[HISS] Hf2FeIn (P4/mmm), (110) surface, 8.6 Å film: workfunction = 4.47 eV
[B1WC] Ga8TeSe5S2 (P1), P substituting for S (site 1 of 2), 1 in 4 (remark: doubtful): M_tot per cell = 0.500 μB, largest single-site spin moment (m_max) = 0.102 μB
[r²SCAN] rock-salt InN (Fm-3m), Bi substituting for In, 1 in 16: substitutional energy = 1.95 eV
[HSE06] NbIr3 (Pm-3m), (311) surface, 4.7 Å film: density of states within about 0.2 eV of the Fermi energy = 0.473 states/eV per atom
[HISS] Sc3RuAl3Sn2 (10-10) (P-62m), 6.0-Å-thick slab: workfunction = 4.03 eV
[r²SCAN] MgPb3S2Se2 (11-20) (R3m), 8.2-Å-thick slab: valence band maximum below the vacuum level = 5.04 eV
[PET-OMat-S (machine-learned potential)] AgSn2Bi (P21/m), antimony replacing tin, 1 out of 12: substitutional energy = 0.14 eV
[r2SCAN+rVV10] Ba2Pb (Pnma), (001) surface, 5.3 Å film: calculated energy gap = 0.00 eV
[HSEsol] Fe2Co3Ir7 (Cmmm): calculated energy gap = 0.00 eV
[r2SCAN+SOC] HfCoSi (Pnma), tungsten replacing hafnium, 1 out of 8: density of states within about 0.4 eV of the Fermi energy = 0.578 states/eV per atom
[GAM] ScGeTaO6 (100) (P42nm), 4.6-Å-thick slab: calculated energy gap = 3.73 eV
[HSE06] ordered In0.125Ga0.875As0.125P0.875 (Pmm2), closely spaced dopants: shortest As–As distance = 3.923 angstrom
[PET-OMat-S (machine-learned potential)] Ca6Ir6AlGa2 (Immm): heat of formation = -0.60 eV/atom
[r²SCAN] Ca2Rh2Sb (C2/c), (100) surface, 14.4 Å film: mean nearest-neighbor separation = 2.744 angstrom, film thickness measured between the outermost atomic centers = 12.63 angstrom, minimum nearest-neighbour distance = 2.553 angstrom
[PBEsol] BeHg4Te5 (Cm): heat of formation = -0.16 eV/atom
[SG4] Ta3In (110) (P4/mmm), 9.6-Å-thick slab: workfunction = 4.74 eV